Simulation summary

r2SCAN meta-GGA run on amorphous 2:2:1 indium-gallium-zinc oxide, Ga atom (with a share of the trapped electrons; neighbours O at 1.83, 1.92 and 1.93 Å; nearest metal In at 2.58 Å; 2.47 Å from the defect) at interstitial H (charge -1; as a hydroxyl; nearest metals Zn at 2.4 Å, Ga at 2.5 Å, In at 2.5 Å, In at 3.0 Å and Ga at 3.2 Å) (remark: a learned potential made the glass; it may ionize in a larger cell; metals trap two of the electrons, and in HSE06 such forms are almost never as stable as charge +1) finished: excess s-electron population in the atomic sphere over that of the same atom in the absence of the defect = 0.10